Calculated properties

LAK on r2SCAN geometries run on Si3Ge:Pb (P-4m2, [Pb] = 7.5×10²⁰ cm⁻³, 6.25% of Ge sites), ordered alloy, neutral dopants in a periodic supercell, undoped r2SCAN lattice parameters, without SOC (remark: not checked against measurements) finished: rms electron–impurity matrix element times supercell volume at momentum transfer 0.57 Å⁻¹, 0.21 eV from the band edge = 22 eV Å³
LAK on r2SCAN geometries run on niobium-doped cubic-phase SrTiO3 (Pm-3m) (Nb on 3.7% of Ti sites, 6.2×10²⁰ Nb atoms per cm³), periodic dopants in the neutral charge state, lattice vectors of the r2SCAN-relaxed undoped host, spin-orbit effects omitted (remark: not checked against measurements; forms that distort the whole host were lower) finished: rms electron–impurity matrix element times supercell volume at momentum transfer 0.54 Å⁻¹, 0.04 eV from the band edge = 30 eV Å³
LAK on r2SCAN geometries run on InGaZnO4 (R3m) with Ta on 6.25% of the Zn sites (7.7×10²⁰ cm⁻³), crystal with Ga and Zn in separate layers, periodic array of neutral dopants, at the undoped r2SCAN lattice, site symmetry m, no spin-orbit coupling (remark: not checked against measurements) finished: rms electron–impurity matrix element times supercell volume at momentum transfer 0.60 Å⁻¹, 1.09 eV from the band edge = 31 eV Å³
TASK on r2SCAN geometries run on ZnO (P63mc) with As on 2.78% of the Zn sites (1.2×10²¹ cm⁻³), periodic array of neutral dopants, at the undoped r2SCAN lattice, site symmetry m, no spin-orbit coupling (remark: not checked against measurements; another form is close in energy, and other methods may prefer it) finished: rms electron–impurity matrix element times supercell volume at momentum transfer 0.60 Å⁻¹, 1.05 eV from the band edge = 140 eV Å³
HSE06 on r2SCAN geometries run on GaP (space group F-43m) doped with S to 1.5×10²¹ cm⁻³ (6.25% substitution of P), periodic dopants in the neutral charge state, lattice vectors of the r2SCAN-relaxed undoped host, spin-orbit effects omitted (remark: not checked against measurements) finished: rms electron–impurity matrix element times supercell volume at momentum transfer 1.15 Å⁻¹, 0.03 eV from the band edge = 76 eV Å³
r2SCAN run on F-43m BAs host with germanium incorporated at 1.56% of the boron lattice positions (5.7×10²⁰ cm⁻³), periodic dopants in the neutral charge state, lattice vectors of the r2SCAN-relaxed undoped host, spin-orbit effects omitted (remark: not checked against measurements) finished: rms electron–impurity matrix element times supercell volume at momentum transfer 0.66 Å⁻¹, 0.01 eV from the band edge = 10 eV Å³
HSE06 on r2SCAN geometries run on In2O3:B (Ia-3, [B] = 9.5×10²⁰ cm⁻³, 3.12% of In sites), periodic supercell, dopant charge state q = 0, site next to 6 O, undoped r2SCAN cell parameters, site point group 1, SOC not included (remark: not checked against measurements; another form is close in energy, and other methods may prefer it) finished: rms electron–impurity matrix element times supercell volume at momentum transfer 0.62 Å⁻¹, 1.21 eV from the band edge = 77 eV Å³
LAK on r2SCAN geometries run on Si3Ge:Sn (P-4m2, [Sn] = 1.9×10²⁰ cm⁻³, 0.521% of Si sites), ordered alloy, neutral dopants (periodic supercell), site neighbored by 2 Si and 2 Ge, pristine r2SCAN lattice, site symmetry mm2, spin-orbit coupling excluded (remark: not checked against measurements; another form is close in energy, and other methods may prefer it) finished: rms electron–impurity matrix element times supercell volume at momentum transfer 0.40 Å⁻¹, 0.20 eV from the band edge = 11 eV Å³